Computed values

ordered Si0.5Sn0.5 (Pmm2), neutral Si vacancy (site 3 of 6), 24-atom supercell, Si-rich conditions by DFT-PBEsol (remark: doubtful: a label or description may not fit the structure that was computed) => E_f 0.5 eV
(010)-oriented MgCdZnSe3 surface (Imm2), 6.2 Å thick by DFT-r2SCAN => E_vac − E_CBM 3.6 eV
NbVMo3 (C2/c), Ti substituting for Mo (next to 7 Mo, 6 Nb and 1 V), 1 in 18 by r²SCAN+rVV10 (remark: doubtful: it includes the strain energy of another functional's geometry) => substitution energy 0.1 eV
Rh5Pt4 (I4/mmm) by DFT-r2SCAN => heat of formation 0.0 eV/atom
In4Ga4P7As (Cm), Cd atom occupying an In lattice site (site 1 of 4), 1 in every 12 substituted by DFT-HSE06 => calculated largest spacing between adjacent energy levels near the Fermi level 1.240 eV, calculated ε(lowest unoccupied) − ε(highest occupied) 0.000 eV
(100)-oriented TaMo6 surface (I4/mmm), 6.3 Å thick by r²SCAN+SOC (remark: doubtful: the cells may differ in a second way, such as a distortion that only some of them made, so their differences needn't come from the stated change) => WF 3.9 eV
(100)-oriented PdNiAu6 surface (I4/mmm), 6.0 Å thick by DFT-HSE06 => magnetization M 0.1 μ_B/atom
Zr2InN MAX phase, S atom occupying a N lattice site, 1 in every 8 substituted by r²SCAN+D3(BJ) => DOS near EF (about ±0.4 eV) 0.389 states/eV per atom